With DD-RSH-CAM with spin-orbit coupling, we obtain for HfTe₂O₆ (#14) a calculated DD-RSH-CAM minimum direct gap minus fundamental gap of 0.00 eV.

Calculations on the yttrium molybdenum oxide Y₂Mo₄O₁₅ (#14) with DFT-r2SCAN yield an E_form of -2.61 eV/atom.